Crystal & Symmetry & Theory & Wannier-Mott exciton binding energy [eV] & Exciton Bohr radius (Wannier-Mott model) [Å] \\
\hline
InAl2AsTe3 & Pmm2 & the Wannier-Mott model (on r²SCAN's masses and permittivity) & 0.021 & 41.0 \\
2H epsilon-GaSe & - & the Wannier-Mott model (on r²SCAN's masses and permittivity) & 0.037 & 30.9 \\
KBH4 & No. 156 & the Wannier-Mott model (on r²SCAN's masses and permittivity) & 1.251 & 2.4 \\
pyrargyrite Ag3SbS3 & R3c & the Wannier-Mott model (on r²SCAN's masses and permittivity) & 0.108 & 7.8 \\
ZrNBr & No. 59 & the Wannier-Mott model (on r²SCAN's masses and permittivity) & 0.172 & 8.1 \\
GeSiS4 & I-4 & the Wannier-Mott model (on r²SCAN's masses and permittivity) & 0.384 & 3.6 \\
CuScS2 & No. 156 & the Wannier-Mott model (on r²SCAN's masses and permittivity) & 0.066 & 11.6 \\
sinoite (Si2ON2) & - & the Wannier-Mott model (on r²SCAN's masses and permittivity) & 0.519 & 4.3 \\
Cs6O2Te & No. 162 & the Wannier-Mott model (on r²SCAN's masses and permittivity) & 0.350 & 5.6 \\
clinocervantite (SbO2) & - & the Wannier-Mott model (on r²SCAN's masses and permittivity) & 0.304 & 4.9 \\
Rb2Sn2O3 & R-3m & the Wannier-Mott model (on r²SCAN's masses and permittivity) & 0.088 & 18.1 \\
ilmenite-type MgGeO3 & - & the Wannier-Mott model (on r²SCAN's masses and permittivity) & 0.344 & 6.2 \\